Calculated properties

Task: estimate the r²SCAN result for ordered Mg0.5Hg0.5Te (space group I-42d, no. 122).
Answer: high-frequency dielectric constant ε_∞ (r2SCAN) 7.68

Task: estimate the r²SCAN result for Pb2PtO6 (space group Pnnm, no. 58).
Answer: high-frequency dielectric constant ε_∞ (r2SCAN) 8.67